r2SCAN gives orthorhombic As₆Co₂Fe₄Li₅ [Cmm2] a bulk modulus of 43 GPa.

r2SCAN predicts that the (11-20) surface of ScBe4C2N [R3m] has a surface energy of 2.27 J/m2.

r2SCAN+U predicts that Ca2Fe2O5 [Pnma] has a largest altermagnetic splitting of 0.03 eV, a mean altermagnetic splitting of 0.007 eV and a lead of the best altermagnetic order over the best other of 44.4 meV per magnetic atom.

r2SCAN+rVV10 predicts that tetragonal As₄Ga₂MgSi [I4̄2m] has a density of 4.46 g/cm³, an energy above competing phases of 15 meV/atom and a cohesive energy of 3.53 eV/atom.

HSE06 gives Ni2PdF6 [P42/mnm] a calculated band gap of 3.89 eV.

r2SCAN gives tetragonal AlNTi [P4/nmm] a density of 4.17 g/cm³, an energy above competing phases of 302 meV/atom, a cohesive energy of 5.46 eV/atom and a states at Fermi level of 0.40 per eV per atom.

r2SCAN predicts that monoclinic Au₃Ir₂ [P2/m] has a net magnetic moment of 0.00 μB/atom.

r2SCAN predicts that orthorhombic CuMoRh₂ [Pmc2₁] has a volume of 13.7 Å³/atom.

r2SCAN+rVV10 gives Ge2SiS6 [I212121] a density of 2.97 g/cm³, an energy above competing phases of 2 meV/atom and a cohesive energy of 4.00 eV/atom.

r2SCAN gives hexagonal Ga₃La₂Ni [P6/mmm] a formation energy of -0.65 eV/atom.

r2SCAN predicts that orthorhombic Ir₇Re₂Ru₃ [Amm2] has a volume of 14.1 Å³/atom.

r2SCAN predicts that cubic GaOsTh₂ [Fm3̄m] has a calculated band gap of 0.00 eV.

r2SCAN predicts that a (001) slab of orthorhombic BaBi₂O₅ [Cmcm] (remark: perhaps lowered by a distortion) has a surface energy of 0.42 J/m2.

r2SCAN gives Cs3HSe2O8 [C2/m] a shear modulus of 10 GPa and a Young's modulus of 27 GPa.

r2SCAN predicts that monoclinic C₃Ca₂Mn₂ [C2/m] has a shear modulus of 51 GPa and a Young's modulus of 131 GPa.

r2SCAN+rVV10 predicts that NaIn4As3 [P-3m1] has a shear modulus of 19 GPa and a Young's modulus of 49 GPa.

r2SCAN gives Ti6N [P-31c] a formation energy of -0.61 eV/atom.

r2SCAN predicts that a (111) slab of orthorhombic BCoMn [Pnma] has a work function of 4.62 eV.

r2SCAN gives rhombohedral Mn₃MoO₆ [R3̄] a volume of 11.4 Å³/atom.

r2SCAN gives orthorhombic HfMgMn₂ [Pmc2₁] a largest atomic moment of 3.54 μB, a magnetisation of 0.00 T, a size of the spin polarisation at Fermi level of 0.00 % and a lead of parallel spins over the best other order of -101 meV per magnetic atom.

r2SCAN predicts that ZrTa3B6 [Amm2] has a bulk modulus of 289 GPa.

r2SCAN+U gives trigonal cuprous ferrite [P3m1] a shear modulus of 17 GPa and a Young's modulus of 49 GPa.

r2SCAN gives trigonal AgFe₂Ge [P3̄] a density of 8.49 g/cm³, an energy above competing phases of 55 meV/atom, a cohesive energy of 4.01 eV/atom and a states at Fermi level of 0.49 per eV per atom.

r2SCAN gives a (0001) slab of trigonal AlFeH₆Na [P312] (no spin) a surface energy of 0.47 J/m2.

r2SCAN+rVV10 predicts that the (100) surface of Ni4Pd [I4/m] has a work function of 4.70 eV.

r2SCAN+U gives monoclinic Bi₂FeO₅ [P2₁] a calculated least direct gap of 0.15 eV.

r2SCAN gives monoclinic AgCu₂In₃ [Cm] a density of 8.40 g/cm³, an energy above competing phases of 20 meV/atom and a states at Fermi level of 0.30 per eV per atom.

r2SCAN gives tetragonal GaIr₂Mn₄Os [I4̄m2] a net magnetic moment of 0.00 μB/atom.

r2SCAN+rVV10 predicts that 1T-MoS2 [P-3m1] has a density of 4.96 g/cm³, an energy above competing phases of 293 meV/atom, a cohesive energy of 4.75 eV/atom and a states at Fermi level of 0.36 per eV per atom. Experimentally, MoS2 (2H1, P63/mmc) has a density of 4.998 g/cm³ (calculated from cell data, X-ray). Experimentally, MoS2 (P63/mmc) has a cohesive energy of 5.18 eV per atom.

r2SCAN predicts that hexagonal Ba₃HfSe₅ [P6̄2m] has a density of 5.87 g/cm³, an energy above competing phases of 243 meV/atom, a cohesive energy of 4.69 eV/atom and a states at Fermi level of 0.06 per eV per atom.

r2SCAN predicts that Ge2WO5 [P-1] has a density of 7.04 g/cm³, an energy above competing phases of 83 meV/atom and a cohesive energy of 5.51 eV/atom.

r2SCAN gives a (0001) slab of rhombohedral RBBF [R32] (another cut) (remark: may be polar) a surface energy of 1.69 J/m2.